crystal, system, functional, remark, result
the aqueous equilibrium [Ca(C6H5O7)(H2O)5]⁻ ⇌ [Ca(C6H5O7)(OH)(H2O)3]²⁻ + H2O + H⁺, "ligand, in any protonation state: citrate", ωB97M-V/SMD//B3LYP-D4 with no outer waters and a literature proton hydration energy, this method missed its lab check; the method's mean absolute error on like measurements is 4.1 log units, acid dissociation exponent at 25 °C 15.9; standard reaction Gibbs energy at 25 °C 91.0 kJ mol⁻¹
reaction [Au(HSO4)(H2O)3]²⁺ ⇌ [Au(SO4)(H2O)3]⁺ + H⁺ in aqueous solution, "ligand, in any protonation state: sulfate", r2SCAN-D4/SMD//B3LYP-D4 with 12 explicit outer waters, the same calculation in ωB97M-V/SMD missed its lab check; the method's mean absolute error on like measurements is 2.6 log units, acid dissociation exponent at 25 °C -9.0
dissociation of [AsO2(H3SiO4)(OH)]⁻ into [AsO3(H3SiO4)]²⁻ and H⁺ in water, "ligand, in any protonation state: silicate", r2SCAN-D4/SMD//B3LYP-D4 with 12 explicit outer waters, the same calculation in ωB97M-V/SMD missed its lab check; the method's mean absolute error on like measurements is 2.6 log units, acid dissociation exponent at 25 °C 4.5
[Au(CH2N5)(H2O)] = [Au(CH2N5)(OH)]⁻ + H⁺ in aqueous solution, "ligand, in any protonation state: 5-aminotetrazolate", r2SCAN-D4/SMD//B3LYP-D4 with no outer waters and a literature proton hydration energy, the same calculation in ωB97M-V/SMD missed its lab check; the method's mean absolute error on like measurements is 4.0 log units, acid dissociation exponent at 25 °C 3.9